Calculated properties

Within r²SCAN molecular dynamics, the recoil ejection of Ag from the surface of bare Ag(100) (kick along the outward normal to the Ag atom, which has 8 Ag-Ag bonds to the surface and is outermost, 1.33 nm² cell at 0 K, one trajectory after a recoil of 3.781 eV) is found to have a spin moment inside the atomic spheres of the silver at 22.18 fs of 0.00 Bohr magnetons, a spin moment inside the atomic spheres of the silver at 40.82 fs of 0.00 Bohr magnetons, a spin moment inside the atomic spheres of the silver at 65.33 fs of 0.00 Bohr magnetons, a spin moment inside the atomic spheres of the silver at 93.27 fs of 0.00 Bohr magnetons, a spin moment inside the atomic spheres of the silver at 120.41 fs of 0.00 Bohr magnetons and a spin moment inside the atomic spheres of the silver at 156.38 fs of 0.00 Bohr magnetons.